gaseous Pt(OAc)⁺, singlet, cation of: (acetato)platinum / ωB97X-D3(BJ) / net Hirshfeld charge on the Pt atom: 0.76 e / Hirshfeld charge on the acetato ligand: 0.24 e
gaseous Pt(C2H4)(CO)2⁺, doublet, cation of: dicarbonyl(ethylene)platinum / ωB97X-D3(BJ) / net Hirshfeld charge on the Pt atom: 0.42 e / Hirshfeld charge on the C2H4 ligand: 0.24 e / Hirshfeld fragment charge of each CO ligand: 0.17 e / net Hirshfeld spin population at the Pt site: 0.65 / Hirshfeld spin population on the ethylene ligand: 0.16 / sum of the C and O Hirshfeld spin populations in each carbonyl ligand: 0.10
gaseous Pt(PF3)3, name: tris(trifluorophosphine)platinum / ωB97X-D3(BJ) / net Hirshfeld charge on the Pt atom: -0.03 e / Hirshfeld charge on each trifluorophosphine ligand: 0.01 e
gaseous Pt(CO)2(PH3), name: dicarbonyl(phosphine)platinum / ωB97X-D3(BJ) / net Hirshfeld charge on the Pt atom: 0.05 e / Hirshfeld fragment charge of each CO ligand: -0.09 e / Hirshfeld charge on PH3: 0.13 e